Formula & Case & Method & Remark & E_B(Ir 4f7/2) (E_F = 0, calibrated to one experimental line) [eV] & E_B(Ir 4f7/2) − E_B(substrate Ir 4f7/2) [eV] \\
\hline
bare Ir(111) & surface Ir atom (bonded to 9 Ir, and to C of the adsorbate; 0.1 Å above the adsorbate-free surface's top heavy atom; one of 2 alike) beside intact adsorbed benzene, coverage 0.98 per nm² & RPBE ΔSCF on r2SCAN+rVV10 geometries & its lab check passed, but had no case like this & 60.42 & -0.39 \\